Calculated properties

When a free pair of neutral vanadium and lead atoms (lowest state identified, atoms colliding head-on, vs. initial relative kinetic energy) is calculated with scalar-relativistic MP2 (remark: not checked against measurements; lacks spin-orbit coupling, which matters here; less sure, as one determinant describes the pair poorly), the internuclear separation at closest approach for E = 10 eV is 1.723 angstrom.
When a Hf atom (bonded to 6 O at 2.10 to 2.52 Å and 1 Hf at 3.81 Å; 1.9 Å from the defect's centre; 1.4 Å into the monoclinic HfO2 from the interface) at an O vacancy (charge -1; spin moment 1 μB; 1.5 Å into the monoclinic HfO2 from the interface) in a stack of m-phase HfO2(001) on an amorphous SiO2 layer is calculated with r2SCAN ΔSCF on HSE06 geometries (remark: atoms' shifts narrowly missed their lab check; one small model of the interface; the mean of any spin-split line; the frozen core made Hf's shifts 21% too large in test molecules), the EB(Hf 4f, with defect) − EB(Hf 4f, same atom without defect) is -2.11 eV.
We ran B3LYP-D4/C-PCM on the third transition state in the aqueous cleavage of the Si-Si bond of SiF2-Si on an edge of a ten-atom cage cut from silicon and capped with H, as on a (100) face (a cluster model of silicon) by F⁻ (3 further explicit waters, etchant at 1 mol/L, associative path; at this point: H transfer) and found that its Si–Si_LG distance (LG: leaving group) is 4.217 angstrom and its abs(ν_imag) is 729 cm^-1.
When single Al atom on Se-deficient freestanding monolayer GaSe, one Se atom removed from the top surface is calculated with HSE06+rVV10 on r2SCAN+rVV10 geometries (remark: not checked against measurements; may not be converged; a lower state that displaces an atom of the sheet isn't counted), the out-of-plane migration barrier through the layer, starting at the deepest site is 2.54 eV.
When the reaction N-H* + HfCp2Me2 → N-Hf(C5H5)2Me* + CH4 (HfCp2Me2 = bis(cyclopentadienyl)dimethylhafnium) at a full inhibitor layer of acetylacetone (enol) (bound by Hacac + NH2* → C5H7O2* + NH3; 3.4 per nm²), less one molecule per cell, on amorphous Si3N4 with 4.3 NH2 and 4.3 NH per nm² (1.16 nm² cell, gas at 10 Pa) is calculated with transition-state theory on r2SCAN+rVV10 (remark: not checked against measurements; its edge-sharing tetrahedra may be unusually reactive; one patch of a glass that a learned potential made; the slab has a lower form; with estimated vibrations), the log10(net TOF / s⁻¹) at 150 °C, without competing reactions is -26.0, the log10(net TOF / s⁻¹) at 250 °C, without competing reactions is -21.6 and the log10(net TOF / s⁻¹) at 350 °C, without competing reactions is -18.6.
We ran rev-vdW-DF2 on AbA-BcB-CbC-AcA-stacked 4-layer WS2 (site order: bottom to top, uppercase = anion) (remark: not checked against measurements) and found that its mean electrostatic potential at the atomic positions in layer 2 referenced to that in layer 1 (bottom layer counted first) is -52.3 mV, its mean electrostatic potential at the atomic positions in layer 3 referenced to that in layer 2 (bottom layer counted first) is 0.0 mV and its mean electrostatic potential at the atomic positions in layer 4 referenced to that in layer 3 (bottom layer counted first) is 52.3 mV.
When a free pair of neutral zinc and platinum atoms (spin treatment: unrestricted, state: lowest found) is calculated with scalar-relativistic r2SCAN, the net number of unpaired electrons at 1.4 Å is 0.00, the net number of unpaired electrons at 1.5 Å is 0.00, the net number of unpaired electrons at 1.6 Å is 0.00, the net number of unpaired electrons at 1.8 Å is 0.00 and the net number of unpaired electrons at 2 Å is 0.00.
When an O atom (bonded to N) of intact adsorbed N2O on Ru(0001) surface with a 1/4 ML p(2×2) oxygen adlayer in hcp hollow sites (adsorption density 0.99 nm⁻²) is calculated with RPBE ΔSCF on r2SCAN+rVV10 geometries (remark: at best metastable, as a reacted form is lower), the O 1s BE (vs. EF, one-point calibration to experiment) is 533.36 eV.